Calculated properties

Q: What does N12 give for Pd$_{3}$Ni [C2/m]?
A: The electronic density of states near the Fermi level (within about 0.4 eV) is 1.594 states/eV per atom, the electron spin polarization in an energy window around E$_{F}$ is -37.72 % and the largest atomic spin magnetic moment is 0.753 Bohr magnetons.